DFT results

Compound & Symmetry & Case & Theory & Result \\
\hline
BiSbS$_{3}$ & C2/m & sheet, thickness 1 layer & DFT-LDA & ionization energy 6.35 eV \\
ordered In$_{0.5}$Ga$_{0.5}$As$_{0.375}$P$_{0.625}$ & Amm2 & - & r2SCAN meta-GGA & average volume per atom 23.8 Å³/atom \\
Sc2In3AlN6 & P2/m & - & r2SCAN meta-GGA & average volume per atom 11.6 Å³/atom \\
ordered WGe$_{0.5}$Si$_{1.5}$ & Cm & Ga substituting for Ge (GaGe), 16.7% Ga substitution & vdW-DF-cx & N(E) within ~0.4 eV of E$_{F}$ 0.187 states/eV per atom \\